Task: estimate the DFT (r2SCAN) result for P at the bcc Mo Σ13 (431)[1̄11] symmetric tilt boundary (solute at its minimum-energy site, area per solute 1.01 nm²).
Answer: minimum P-Mo distance from the solute 2.41 angstrom, net Bader charge of the P solute -1.14 e and Voronoi volume of the P solute 14.6 Å^3